{"compound": "MoSe2", "system": "sheet, -2.4% uniaxial strain in its plane, at right angles to a shortest lattice vector", "method": "DFT (LDA)", "lowest zone-center optical phonon frequency (negative if imaginary) [cm^-1]": 170.9}
{"compound": "AlB2-type YB2", "space_group": "P6/mmm", "system": "-1% biaxial strain in the (0001) plane", "method": "DFT (r2SCAN)", "lowest zone-center optical phonon frequency (negative if imaginary) [cm^-1]": 352.1}
{"compound": "MgW", "space_group": "#65", "system": "+1.5% biaxial strain in the (001) plane", "method": "DFT (LDA)", "lowest zone-center optical phonon frequency (negative if imaginary) [cm^-1]": 113.5}
{"compound": "In2GaAlO6", "space_group": "#187", "method": "DFT (PBE)", "lowest zone-center optical phonon frequency (negative if imaginary) [cm^-1]": 85.35, "mean clamped-ion dielectric constant": 4.287, "long-wavelength refractive index n_∞ averaged over polarisation directions": 2.071}
{"compound": "Ti", "space_group": "P6/mmm", "system": "+0.5% uniaxial strain along [11-20]", "method": "PET-OMAD-S (machine-learned potential)", "lowest zone-center optical phonon frequency (negative if imaginary) [cm^-1]": 111.2}
{"compound": "L12 TiNi3", "method": "SevenNet-0 (machine-learned potential)", "lowest zone-center optical phonon frequency (negative if imaginary) [cm^-1]": 165.9}
{"compound": "GaInBN3", "space_group": "#156", "method": "SevenNet-l3i5 (machine-learned potential)", "lowest zone-center optical phonon frequency (negative if imaginary) [cm^-1]": -254.8}
{"compound": "Zn2SeTe", "space_group": "P3m1", "system": "+1.5% shear strain between [1-100] and [0001]", "method": "MACE-MPA-0 (machine-learned potential)", "lowest zone-center optical phonon frequency (negative if imaginary) [cm^-1]": 45.80}
{"compound": "MoTe2", "system": "sheet, +1.2% uniaxial strain along a shortest lattice vector", "method": "Stillinger-Weber (force field)", "lowest zone-center optical phonon frequency (negative if imaginary) [cm^-1]": 116.8}
{"compound": "W2MoSi6", "space_group": "#21", "system": "+3% biaxial strain in the (001) plane, other dimensions held", "method": "DFT (PBEsol)", "lowest zone-center optical phonon frequency (negative if imaginary) [cm^-1]": 142.2}
{"compound": "InAlPSb", "space_group": "#25", "system": "-1.2% uniaxial strain along [001]", "method": "PBEsol+D3(BJ)", "lowest zone-center optical phonon frequency (negative if imaginary) [cm^-1]": 59.28}
{"compound": "ordered Sn0.5Si0.5C", "space_group": "#160", "system": "+2.4% biaxial strain in the (0001) plane, other dimensions held", "method": "DFT (PBEsol)", "lowest zone-center optical phonon frequency (negative if imaginary) [cm^-1]": 168.7}
{"compound": "CoRu3Si8", "space_group": "#166", "method": "PET-OMat-S (machine-learned potential)", "lowest zone-center optical phonon frequency (negative if imaginary) [cm^-1]": 73.62}
{"compound": "FeAsS", "space_group": "P21/c", "system": "-4.5% biaxial strain in the (100) plane, other dimensions held", "method": "DFT (PBE)", "remark": "doubtful", "lowest zone-center optical phonon frequency (negative if imaginary) [cm^-1]": 144.7, "mean clamped-ion dielectric constant": 22.64, "long-wavelength refractive index n_∞ averaged over polarisation directions": 4.758}
{"compound": "BaSnS2", "space_group": "#14", "system": "-1% uniaxial strain along [010]", "method": "DFT (PBEsol)", "lowest zone-center optical phonon frequency (negative if imaginary) [cm^-1]": 25.00, "mean clamped-ion dielectric constant": 7.845, "long-wavelength refractive index n_∞ averaged over polarisation directions": 2.801}
{"compound": "NbWV2O8", "space_group": "#47", "method": "MACE-MPA-0 (machine-learned potential)", "lowest zone-center optical phonon frequency (negative if imaginary) [cm^-1]": -189.4}